First-principles data

Formula & Symmetry & Theory & Mean atomic volume [Å3/atom] \\
\hline
radium tantalum oxide (Ra4Ta4O11) & P4/mmm, tetragonal & DFT (r2SCAN) & 15 \\